With GGA-PBEsol, we obtain for the rutile GeO2(001) surface (7.3 Å thick) a CBM depth below vacuum of 6.63 eV.
Calculations on the MgZn3S2Se2(11-20) surface (P3m1, trigonal) (7.8 Å thick) with GGA-PBEsol yield a CBM depth below vacuum of 3.56 eV.
With RPBE, we obtain for the alpha-Rh2O3(0001) surface (9.4 Å thick) a CBM depth below vacuum of 4.40 eV.
With optB88-vdW, we obtain for an atomically thin sheet of Pt5S2Se8 (C2/m, monoclinic) (2-layer-thick film) a CBM depth below vacuum of 4.67 eV.
With HSE06@PBE, we obtain for the (11-20) surface of MgZnSSe (P3m1) (4.0 Å film) a CBM depth below vacuum of 2.98 eV.
With GGA-PBE, we obtain for the GaAl2Sb2As(100) surface (Imm2, orthorhombic) (4.3 Å thick) a CBM depth below vacuum of 3.67 eV.
Calculations on the SrPbF4(11-20) surface (R-3m, rhombohedral) (8.3 Å thick) with GGA-PBE yield a CBM depth below vacuum of 1.23 eV.
Calculations on an atomically thin sheet of Bi4TeS5 with GGA-PBEsol yield a CBM depth below vacuum of 5.40 eV.
Calculations on the CdZrCSe(11-20) surface (P3m1, trigonal) (8.0 Å thick) with GGA-PBE yield a CBM depth below vacuum of 3.74 eV.
With GGA-PBEsol, we obtain for the B2NAs(010) surface (C2/m, monoclinic) (6.6 Å thick) a CBM depth below vacuum of 4.72 eV.
Calculations on the InGa2PAs2(11-20) surface (P3m1, trigonal) (8.1 Å thick) with GGA-PBEsol yield a CBM depth below vacuum of 4.02 eV.
Calculations on the AlB3N4(11-20) surface (P3m1, trigonal) (6.8 Å thick) with LAK yield a CBM depth below vacuum of 2.95 eV.
Calculations on the CuPt-ordered InGaP2(11-20) surface (4.0 Å thick) with GGA-PBEsol yield a CBM depth below vacuum of 3.73 eV.
Calculations on the (100) surface of rock-salt GeTe (Fm-3m) (6.0 Å film) with RPBE yield a CBM depth below vacuum of 3.36 eV. Experiment gives GeTe (R3m) an electron affinity of 4.2 eV (2e+20 carriers per cm³, from Al-Al2O3-GeTe junction, tunnelling).
With HSE06@PBE, we obtain for a (010) slab of ZrSiN2F2 (roughly 7 angstroms thick, using the ordered phase's crystallographic axes, outermost fluorine atoms replaced by bromine) a CBM depth below vacuum of 2.34 eV.
With DFT-LDA, we obtain for the (10-10) surface of wurtzite InN (P63mc) (6.1 Å film) a CBM depth below vacuum of 4.65 eV. Experimentally, InN (P63mc) has an electron affinity of 5.8 eV (approximate).